intermetallic BaCu2Ga (R-3m) (r²SCAN geometry) was studied in LAK, where its ρ₀λ product along a (constant mean free path approximation) equals 10.7 ×10⁻¹⁶ Ω m², its resistivity–mean free path product for transport along c, constant-λ approximation equals 52.0 ×10⁻¹⁶ Ω m² and its resistivity times electron mean free path (same λ for all states, from the directional mean of the conductivity) equals 14.6 ×10⁻¹⁶ Ω m².
L12 VIr3 was studied in DFT (PBEsol) (remark: not checked against measurements), where its product of bulk resistivity and electron mean free path, ρ₀λ, for constant mean free path equals 10.2 ×10⁻¹⁶ Ω m².
Y2CdGe2 (P4/mbm) (r2SCAN structure) was studied in LAK, where its ρ₀λ product along a (constant mean free path approximation) equals 39.0 ×10⁻¹⁶ Ω m², its resistivity–mean free path product for transport along c, constant-λ approximation equals 21.3 ×10⁻¹⁶ Ω m² and its resistivity times electron mean free path (same λ for all states, from the directional mean of the conductivity) equals 30.5 ×10⁻¹⁶ Ω m².
Within r²SCAN+SOC, intermetallic La4Rh3 (I-43d) (r²SCAN geometry) is found to have a product of bulk resistivity and electron mean free path, ρ₀λ, for constant mean free path of 26.0 ×10⁻¹⁶ Ω m².
Within r²SCAN+SOC, intermetallic Pd13Ga5 (C2/m) (r2SCAN-relaxed structure, b < c < a) is found to have a resistivity times electron mean free path (same λ for all states, from the directional mean of the conductivity) of 22.0 ×10⁻¹⁶ Ω m².
Th3P4-type La3Te4 (r²SCAN geometry) was studied in LAK (remark: without dispersion, so weakly bound layers or chains may lie too far apart), where its product of bulk resistivity and electron mean free path, ρ₀λ, for constant mean free path equals 29.2 ×10⁻¹⁶ Ω m².
Within hybrid DFT (HSE06), 9R elemental lithium (R-3m) (r²SCAN geometry) is found to have a ρ₀λ product along a (constant mean free path approximation) of 9.94 ×10⁻¹⁶ Ω m², a resistivity–mean free path product for transport along c, constant-λ approximation of 9.65 ×10⁻¹⁶ Ω m² and a resistivity times electron mean free path (same λ for all states, from the directional mean of the conductivity) of 9.84 ×10⁻¹⁶ Ω m².
Within DFT (PBEsol), copper disulphide (Pnnm) (remark: not checked against measurements) is found to have a ρ₀λ product along a (constant mean free path approximation) of 9.40 ×10⁻¹⁶ Ω m², a b-axis ρ₀λ figure of merit in the constant-mean-free-path approximation of 14.6 ×10⁻¹⁶ Ω m², a resistivity–mean free path product for transport along c, constant-λ approximation of 12.9 ×10⁻¹⁶ Ω m² and a direction-averaged ρ₀λ product (constant mean free path approximation) of 11.9 ×10⁻¹⁶ Ω m².
Within DFT (r2SCAN), Mg2TiIr5B2 (magnesium titanium iridium boride) (P4/mbm) (r²SCAN geometry) is found to have a ρ₀λ product along a (constant mean free path approximation) of 29.9 ×10⁻¹⁶ Ω m², a resistivity–mean free path product for transport along c, constant-λ approximation of 13.9 ×10⁻¹⁶ Ω m² and a resistivity times electron mean free path (same λ for all states, from the directional mean of the conductivity) of 21.6 ×10⁻¹⁶ Ω m².
AuPb2 (I4/mcm) (r2SCAN structure) was studied in LAK, where its ρ₀λ product along a (constant mean free path approximation) equals 14.1 ×10⁻¹⁶ Ω m², its resistivity–mean free path product for transport along c, constant-λ approximation equals 16.9 ×10⁻¹⁶ Ω m² and its resistivity times electron mean free path (same λ for all states, from the directional mean of the conductivity) equals 14.9 ×10⁻¹⁶ Ω m².
LaNiP (lanthanum nickel phosphide) (P6_3/mmc) (r²SCAN geometry) was studied in DFT (r2SCAN), where its ρ₀λ product along a (constant mean free path approximation) equals 20.4 ×10⁻¹⁶ Ω m², its resistivity–mean free path product for transport along c, constant-λ approximation equals 71.4 ×10⁻¹⁶ Ω m² and its resistivity times electron mean free path (same λ for all states, from the directional mean of the conductivity) equals 26.8 ×10⁻¹⁶ Ω m².
LuPt2B (lutetium platinum boride) (P6_222) (r²SCAN geometry) was studied in LAK, where its ρ₀λ product along a (constant mean free path approximation) equals 64.2 ×10⁻¹⁶ Ω m², its resistivity–mean free path product for transport along c, constant-λ approximation equals 53.0 ×10⁻¹⁶ Ω m² and its resistivity times electron mean free path (same λ for all states, from the directional mean of the conductivity) equals 60.0 ×10⁻¹⁶ Ω m².
Within LAK, YMgZn (P-62m) (r2SCAN structure) is found to have a ρ₀λ product along a (constant mean free path approximation) of 25.5 ×10⁻¹⁶ Ω m², a resistivity–mean free path product for transport along c, constant-λ approximation of 9.42 ×10⁻¹⁶ Ω m² and a resistivity times electron mean free path (same λ for all states, from the directional mean of the conductivity) of 16.2 ×10⁻¹⁶ Ω m².
Within DFT (PBEsol), CaNiGeH (P4/nmm) (r2SCAN structure) is found to have a ρ₀λ product along a (constant mean free path approximation) of 10.6 ×10⁻¹⁶ Ω m², a resistivity–mean free path product for transport along c, constant-λ approximation of 120 ×10⁻¹⁶ Ω m² and a resistivity times electron mean free path (same λ for all states, from the directional mean of the conductivity) of 15.2 ×10⁻¹⁶ Ω m².
Within DFT (PBEsol), hafnium diphosphide (Pnma) (r2SCAN-relaxed structure, b < a < c) is found to have a ρ₀λ product along a (constant mean free path approximation) of 41.4 ×10⁻¹⁶ Ω m², a b-axis ρ₀λ figure of merit in the constant-mean-free-path approximation of 65.7 ×10⁻¹⁶ Ω m², a resistivity–mean free path product for transport along c, constant-λ approximation of 105 ×10⁻¹⁶ Ω m² and a resistivity times electron mean free path (same λ for all states, from the directional mean of the conductivity) of 61.4 ×10⁻¹⁶ Ω m².
Within hybrid DFT (HSE06), full-Heusler LiPd2Ge (r²SCAN geometry) (remark: the lattice has imaginary phonons at 295 K in one or more functionals) is found to have a product of bulk resistivity and electron mean free path, ρ₀λ, for constant mean free path of 7.83 ×10⁻¹⁶ Ω m².